Simulation summary

At the DFT-r2SCAN level, Be in dilute solid solution in AlB2-type MgB2 shows a heat of solution of Be on Mg's site of 0.97 eV, a heat of solution of Be on Mg's site at saturation of 0.97 eV, a change of volume by one atom of Be on Mg's site of -1.9 Å³ and a binding energy of Be on Mg's site with a vacancy of 0.08 eV.